Calculations on Sc_Hf (3-fold site) in Hf2 S2 Se1 Te1 [P3m1] (with 25% scandium) with r²SCAN+rVV10 (remark: doubtful: the average over energy may be far from the value at the Fermi level itself, and can even change the other way) yield a density of states N(E) averaged over approximately EF ± 0.4 eV of 0.133 states/eV per atom.
Calculations on the (11-20) surface plane of Al1 As1 In1 Sb1 [R3m] (slab thickness = 4.4 Å) with SCAN yield an ionization potential (IP) of 5.3 eV.
With WC, we obtain for the (110) surface of zinc-blende InSb [F-43m] (13.7 Å film) (remark: doubtful: it includes the strain energy of another functional's geometry) an E_surf of 0.4 J/m2.
Calculations on InGa2Al2Sb5 [Imm2] with GGA-PBE (remark: without LO-TO splitting) yield a highest Γ-point phonon frequency of 307 cm-1.